At the r2SCAN+rVV10 level, Ga6W8Mo3Te5Se6S17 (P3) shows a volume of 21.5 Å³ per atom.